Calculated properties

TiNbVAl (F-43m) / r2SCAN + SOC / spin magnetisation: 0.18 T
MgTiPtCu (F-43m) / r2SCAN / absorption of a small sphere in water (400 to 700 nm): 19 μm²/μm³ / absorption of a small sphere in water (700 to 1350 nm): 5.0 μm²/μm³
CeW2Si2C (P4/mmm) / r2SCAN / colour CIELAB (L*): 76 / colour CIELAB (a*): -2 / colour CIELAB (b*): 3 / colour CIELAB (C*): 3
TiNbPtAl (Pmmm) / r2SCAN / states at the Fermi level per eV per atom of its element (Ti 3d): 0.79 / states at the Fermi level per eV per atom of its element (Nb 4d): 0.96 / states at the Fermi level per eV per atom of its element (Pt 5d): 0.33 / states at the Fermi level per eV per atom of its element (Al 3p): 0.21
MnPd4Au4 (I4/mmm) / r2SCAN / nearest neighbours (Au–Au): 2.80 Å / nearest neighbours (Mn–Pd): 2.80 Å
NaCuPu2O8 (P-1) / r2SCAN / magnetic moment: 0.00 μB per atom
Hg2TaV2S6 (P-1) / r2SCAN+rVV10 / electrons per atom (filled shells, Hg 5d): 10 / band centre from the Fermi level (filled shells, Hg 5d): -6.33 eV / electrons per atom (filled shells, Ta 5d): 3.6 / electrons per atom (filled shells, V 3d): 3.7 / band centre from the Fermi level (filled shells, V 3d): -2.45 eV / electrons per atom (filled shells, S 3p): 4.6
La5RhIn2 (Pbam) / r2SCAN / states at the Fermi level per eV per atom of its element (La 5d): 0.97 / states at the Fermi level per eV per atom of its element (La 4f): 0.099 / states at the Fermi level per eV per atom of its element (Rh 4d): 0.18 / states at the Fermi level per eV per atom of its element (In 5s): 0.014 / states at the Fermi level per eV per atom of its element (In 5p): 0.65
CaMgGe (P-62m) / r2SCAN / bulk over shear modulus: 1.13 / longitudinal sound speed: 5.82 km/s / transverse sound speed: 3.71 km/s / mean sound speed: 4.08 km/s / Debye temperature: 427 K / minimum lattice thermal conductivity: 0.91 W/(m K)
CaRhAs (P-62m) / r2SCAN / bulk modulus: 103 GPa
C10H4I2O3 (P-1) / r2SCAN+rVV10 / electrons per atom (filled shells, C 2p): 2.5 / band centre from the valence band top (filled shells, C 2p): -5.43 eV / electrons per atom (filled shells, H 1s): 0.7 / band centre from the valence band top (filled shells, H 1s): -6.28 eV / electrons per atom (filled shells, O 2p): 4.3 / band centre from the valence band top (filled shells, O 2p): -4.21 eV
Ti4HgCdN2 (P-6m2) / r2SCAN / permittivity at 633 nm (ε1): 1.9 / permittivity at 633 nm (ε2): 21